crystal  case  functional  remark  result
alpha-cristobalite SiO$_2$ (101) surface carrying 4.9 × 10¹⁴ single silanols/cm²  band of the O-H stretch of weakly hydrogen-bonded OH bonded to Hf and Si (one mode per cell) at the reacting site after the step Ge-O-H* + Hf(NMe2)4 → Ge-O-Hf(NMe2)3* + HNMe2 (earlier: GeCl4 binds at O-H and loses Cl as HCl, then H2O replaces the grafted group's Cl with OH, releasing HCl (three times)), simulation cell of 1.6 nm²  GGA-PBEsol  not checked against measurements; the product may have lower forms  out-of-plane IR intensity per cell 0.1 km/mol
GaN(10-10) surface with each top-layer Ga capped by one NH$_2$ and each top-layer N by one H  band of the rock of NH2 bonded to Ga and Hf (one mode per cell) at the reacting site after the step N-H* + HfCl4 → N-HfCl3* + HCl, simulation cell of 1.0 nm²  GGA-PBEsol  not checked against measurements; the product may have lower forms  out-of-plane IR intensity per cell 1.4 km/mol
amorphous InGaZnO4 with 6.9 OH per nm²  band of the bend of OH bonded to Ga and In (the lower in wavenumber of 2 such; one mode per cell) at the reacting site before the step O-ZrCl3* + H2O → O-ZrCl2(OH)* + HCl (earlier: ZrCl4 binds at O-H and loses Cl as HCl), 1.2 nm² cell  GGA-PBEsol  not checked against measurements; one small patch, and a learned potential made the glass; other bonds also changed, which the equation doesn't show; less sure, as it couples to atoms that were held  out-of-plane IR intensity per cell 0.3 km/mol
fluorinated wurtzite ZnO(10-10), with 11.9 F per nm²  band of the symmetric Zn-F stretch of F bonded to two Zn (4 modes per cell), 1.3 nm² cell  rev-vdW-DF2  not checked against measurements  out-of-plane IR intensity per cell 150 km/mol
hydroxylated α-Al2O3(0001), with 15.3 bridging OH per nm²  band of the Hf-O stretch of O bonded to two Al and Hf (mixed with the Al-O stretch of O bonded to two Al and Hf; one mode per cell) at the reacting site before the step O-H* + O-HfCl3* → (O)2HfCl2* + HCl (earlier: HfCl4 binds at O-H and loses Cl as HCl), 1.4 nm² cell  GGA-PBEsol  not checked against measurements  out-of-plane IR intensity per cell 87 km/mol
amorphous HfO$_2$ with 6.7 OH/nm²  band of the symmetric Hf-O stretch of OH bonded to two Hf (2 modes per cell) at the reacting site after the step O-H* + HfCl4 → O-HfCl3* + HCl, simulation cell of 1.2 nm²  GGA-PBEsol  not checked against measurements; one small patch, and a learned potential made the glass; the product may have lower forms; less sure, as it couples to atoms that were held; rough, from few k-points  in-plane IR intensity per cell (x + y) 65 km/mol
bare Ru(0001) surface  band of the symmetric Pt-C stretch of CH3 bonded to Pt (one mode per cell) at the reacting site after the step Pt(MeCp)Me3 → C9H15Pt* + H* (Pt(MeCp)Me3 dissociates at a C-H bond of the ring's methyl), simulation cell of 1.0 nm²  rev-vdW-DF2  not checked against measurements; the product may have lower forms  out-of-plane IR intensity per cell 9.6 km/mol
bare Ge(001)-2×1  band of the rock of SiH3 bonded to Si (2 modes per cell) at the reacting site after the step Si2H6(g) → Si2H5* + H* (at neighbouring atoms of two dimers in one row (bare Ge and bare Ge)), simulation cell of 2.6 nm²  r²SCAN+rVV10  not checked against measurements; the product may have lower forms  out-of-plane IR intensity per cell 5.6 km/mol
otherwise H-covered Si(110)  band of the antisymmetric C-H stretch of CH3 bonded to Si (2 modes per cell) at the reacting site after the step SiH3CH3(g) → SiH3* + CH3* (at two bonded surface atoms (bare Si and bare Si)), 1.3 nm² cell  GGA-PBEsol  not checked against measurements; the product may have lower forms  out-of-plane IR intensity per cell 0.0 km/mol
hydroxylated (001) surface of monoclinic ZrO$_2$ with 7.5 bridging OH groups per nm²  band of the O-H stretch of weakly hydrogen-bonded OH bonded to two Zr (2 modes per cell) at the reacting site after the step O-H* + HfCl4 → O-HfCl3* + HCl, simulation cell of 1.1 nm²  r²SCAN+rVV10  not checked against measurements; the product may have lower forms  out-of-plane IR intensity per cell 71 km/mol
MgO(111) hydroxylated to 13.1 bridging OH per nm²  band of the Mo-O stretch of O bonded to three Mg and Mo (mixed with the symmetric Mg-O stretch of O bonded to three Mg and Mo; skeletal bend at Mg bonded to six O; one mode per cell) at the reacting site after the step O-H* + MoO2Cl2 → O-MoO2Cl* + HCl, simulation cell of 0.9 nm²  GGA-PBEsol  not checked against measurements; the product may have lower forms; rough, from few k-points  in-plane IR intensity per cell (x + y) 400 km/mol
NH$_2$/NH-terminated β-Si$_3$N$_4$(0001) (6.0 NH$_2$ nm⁻², 6.0 NH nm⁻²)  band of the N-H stretch of hydrogen-bonded NH bonded to two Si (one mode per cell) at the reacting site after the step N-H* + Si(nPr)(OMe)3 → N-Si(nPr)(OMe)2* + MeOH, simulation cell of 1.5 nm²  GGA-PBEsol  not checked against measurements; the product may have lower forms; rough, from few k-points  in-plane IR intensity per cell (x + y) 1000 km/mol
zincblende ZnS(110) surface with one H$_2$S adsorbed per surface Zn atom and 1/3 of the molecules dissociated to SH + H  band of the scissor of SH2 bonded to Zn (3 modes per cell) at the reacting site after the step S-H* + MoO2Cl2 → S-MoO2Cl* + HCl, simulation cell of 1.2 nm²  r²SCAN+rVV10  not checked against measurements; the product may have lower forms  out-of-plane IR intensity per cell 1.4 km/mol
bare Al(111) surface  band of the C-C stretch of CH3 bonded to C (mixed with the wag of CH2 bonded to C and Ru; rock of CH2 bonded to C and Ru; the higher in wavenumber of 2 such; one mode per cell) at the reacting site after the step Ru(dmbd)(CO)3 → Ru(dmbd)(CO)2* + CO* (dmbd = 2,3-dimethylbutadiene), simulation cell of 1.1 nm²  rev-vdW-DF2  not checked against measurements; the product may have lower forms  out-of-plane IR intensity per cell 0.1 km/mol
bare Rh(111) surface  band of the antisymmetric N-C stretch of CH3 bonded to N (mixed with the rock of CH3 bonded to N; the higher in wavenumber of 2 such; one mode per cell) at the reacting site after the step SiMe3(NMe2) → SiMe3* + NMe2*, simulation cell of 1.0 nm²  rev-vdW-DF2  not checked against measurements; the product may have lower forms  out-of-plane IR intensity per cell 0.0 km/mol
AlN(10-10) surface with each top-layer Al capped by one NH$_2$ and each top-layer N by one H  band of the Al-N stretch of NH2 bonded to Al (one mode per cell), simulation cell of 0.9 nm²  GGA-PBEsol  not checked against measurements  out-of-plane IR intensity per cell 49 km/mol
Mo(110) covered by half a monolayer of O in 3-fold hollow sites with (2×1) periodicity  band of the S-H stretch of SH bonded to three Mo (one mode per cell) at the reacting site after the step H2S → SH* + H* (H2S dissociates at a bond to H), simulation cell of 1.1 nm²  GGA-PBEsol  not checked against measurements; the product may have lower forms  out-of-plane IR intensity per cell 1.0 km/mol
clean Si$_{0.5}$Ge$_{0.5}$(001)-(2×1) surface  band of the bend of SiH bonded to two Ge and Si (the lower in wavenumber of 2 such; one mode per cell) at the reacting site after the step BH3(g) → BH2* + H* (at the two atoms of one dimer (bare Si and bare Si)), simulation cell of 2.5 nm²  r²SCAN+rVV10  not checked against measurements; the product may have lower forms  out-of-plane IR intensity per cell 0.2 km/mol
clean Si0.75Ge0.25(001)-2×1  band of the antisymmetric As-H stretch of AsH2 bonded to Si (one mode per cell) at the reacting site after the step AsH3(g) → AsH2* + H* (at the two atoms of one dimer (bare Si and bare Si)), 2.4 nm² cell  GGA-PBEsol  not checked against measurements; the product may have lower forms; rough, from few k-points  in-plane IR intensity per cell (x + y) 35 km/mol
bare Ir(111)  band of the scissor of CH2 bonded to C and Ir (mixed with the antisymmetric deformation of CH3 bonded to C; one mode per cell) at the reacting site before the step Et* + H* → C2H6 (earlier: C2H6 dissociates at a bond to H), 1.0 nm² cell  GGA-PBEsol  not checked against measurements  out-of-plane IR intensity per cell 2.0 km/mol